Task: estimate the DFT-HSE06 result for the Bi_Te defect (next to 2 Ba, 1 Ca and 3 Sr) in monoclinic BaSr2CaTe4 [P2/m, monoclinic] (site fraction 1/16) (remark: doubtful: the run may have ended in a false, metastable or unconverged electronic or spin state).
Answer: calculated widest gap near the Fermi level 1.475 eV, calculated gap between filled and empty levels 0.000 eV and largest spin moment on one atom 0.336 μB

Q: What does DFT-PBEsol give for orthorhombic Cs2AgCuO4 [Amm2, orthorhombic] (remark: doubtful)?
A: The hole mass (harmonic mean over directions) is 2.160 m_e.

Task: estimate the DFT-PBEsol result for orthorhombic Zr8Au4ZnHg3 [Immm, orthorhombic].
Answer: volume 19.3 Å³/atom

Task: estimate the DFT-r2SCAN result for the (1 0 0) face of monoclinic Zn2VO4 [C2/m, monoclinic] (t_film = 5.1 Å).
Answer: ionization potential 4.92 eV

Task: estimate the DFT-HSE06 result for an ultrathin sheet of hexagonal Fe2Ga2S5 [P63/mmc, hexagonal] (1 monolayer) (remark: not the ground state).
Answer: magnetic moment 0.89 μB/atom

Q: What does r2SCAN+SOC give for the (0001) surface of MgGa2 [P63/mmc] (3.4 Å film)?
A: The work function is 4.27 eV.

Q: What does DFT-r2SCAN give for the (0 0 1) face of tetragonal CsAgCl2 (t_film = 9.7 Å)?
A: The ionization potential is 5.50 eV.

Task: estimate the MACE-MPA-0 (machine-learned potential) result for Fe substituting for Mo in WMo2Cr [P4/mmm] (1 in 16).
Answer: substitution energy 0.64 eV

Task: estimate the DFT-PBEsol result for the (1 1 0) face of tetragonal MnCoGa [I4mm, tetragonal] (t_film = 10.4 Å).
Answer: density of states within about 0.2 eV of the Fermi level 0.486 states/eV per atom, spin polarisation near the Fermi level 26.78 % and largest spin moment on one atom 3.314 μB

Task: estimate the DFT-r2SCAN result for monoclinic La3ScAs4Te4 [Pm, monoclinic].
Answer: calculated band gap 0.17 eV

Q: What does DFT-PBEsol give for triclinic BaSrIrBiO6 [P1, triclinic]?
A: The formation energy is -1.79 eV/atom.

Task: estimate the DFT-r2SCAN result for the neutral V_Cr defect in cubic CrRh7 [Fm-3m, cubic] (32-atom supercell).
Answer: density of states within about 0.4 eV of the Fermi level 1.111 states/eV per atom, spin polarisation near the Fermi level 16.09 % and largest spin moment on one atom 2.889 μB

Q: What does DFT (LDA) give for monoclinic Tl4ZrSe4 [C2/m, monoclinic]?
A: The calculated band gap is 0.75 eV.

Task: estimate the GLLB-SC result for Tl2HgSe2 [Pbam].
Answer: electron effective mass 0.29 m_e

Task: estimate the DFT-r2SCAN result for tetragonal ZrCoCu2 [I4/mmm, tetragonal].
Answer: density of states within about 0.2 eV of the Fermi level 0.346 states/eV per atom, mean Fermi velocity 4.555 10⁵ m/s, shear modulus (Hill average) 46.92 GPa, Young's modulus (Hill average) 128.4 GPa, elastic constant C11 205.9 GPa and elastic constant C12 161.4 GPa

Q: What does DFT-r2SCAN give for the Cu_Ir defect in D019 WIr3 (site fraction 1/18)?
A: The substitution energy is 1.10 eV.

Task: estimate the EV93 result for an ultrathin sheet of monoclinic SbSeCl [P21/m, monoclinic] (2L).
Answer: calculated band gap 1.34 eV

Q: What does HSE06+D3 give for an ultrathin sheet of chloromagnesite (MgCl2) (2L)?
A: The mean distance to the nearest neighbour is 2.500 Å, the height between the outermost atoms is 8.753 Å and the mean spacing of the layers is 6.027 Å.

Task: estimate the PBEsol+SOC result for the (0 0 1) face of tetragonal NaNdO2 [I41/amd, tetragonal] (t_film = 5.3 Å).
Answer: density of states within about 0.2 eV of the Fermi level 2.274 states/eV per atom, largest spin moment on one atom 2.811 μB and largest orbital moment on one atom, in size 2.744 μB

Task: estimate the SevenNet-l3i5 (machine-learned potential) result for the neutral O_i defect in cubic ZnIn2 [Fm-3m, cubic] (Zn-rich environment, 24 atoms per supercell) (remark: doubtful).
Answer: formation energy -1.45 eV

Q: What does r2SCAN+rVV10 give for the Bi_Se defect (next to 1 Ca, 4 Mg and 1 Mn) in orthorhombic CaMg2MnSe4 [Fmmm, orthorhombic] (site fraction 1/16)?
A: The substitution energy is 3.56 eV.

Task: estimate the rMS-RPBEl result for In substituting for Sn in CdSnPSb [I212121] (1 in 8) (remark: doubtful: it includes the strain energy of another functional's geometry).
Answer: substitution energy 0.05 eV

Task: estimate the DFT-r2SCAN result for triclinic Cd4P7Te [P1, triclinic] (long dopant–dopant distance).
Answer: interaction energy of the pair (negative for attraction) -0.633 eV

Q: What does DFT-r2SCAN give for monoclinic NbCr7 [C2/m, monoclinic]?
A: The density is 7.796 g/cm³, the mean distance to the nearest neighbour is 2.493 Å and the mean distance from Nb to its 8 nearest neighbours is 2.543 Å.